formula  space group  case  method  off-diagonal fraction of the phonon thermal conductivity at 300 K in an r2SCAN+U BTE calculation with the mass of one atomic species changed [%]  proportion of heat-carrying phonon scattering caused by 4-phonon interactions at 300 K (Peierls-Boltzmann equation, r2SCAN with a Hubbard U correction, one element assigned a different mass) [%]  mean free path Λ50 at which the normalised cumulative κ_lat reaches 0.5 (r²SCAN+U BTE, one element's mass modified, T = 300 K) [nm]  lattice thermal conductivity along the a axis at 300 K from the Boltzmann transport equation using r²SCAN+U, with the mass of one element altered [W/(m K)]  r2SCAN+U phonon thermal conductivity in the b direction at 300 K from the Boltzmann transport equation with one element's atomic mass changed [W/(m K)]  lattice thermal conductivity along the c axis at 300 K (BTE, r2SCAN+U, one element's mass altered) [W/(m K)]
delafossite AgCoO2  R-3m  temperature: 300, grain: 50, mass of: O, mass: 48.0  Boltzmann equation in r²SCAN+U, with O's mass set to 48  0.15  10.3  63.7  60.15  60.15  29.93
trigonal CuBe2CoO4  P-3m1  temperature: 300, mass of: Co, mass: 27.0  Boltzmann equation in r²SCAN+U, with Co's mass set to 27  0.17  5.3  80.5  161.09  161.09  62.30
CuRhO2  P63/mmc  temperature: 300, mass of: Rh, mass: 45.0  Boltzmann equation in r²SCAN+U, with Rh's mass set to 45  0.22  13.7  84.3  84.69  84.69  79.31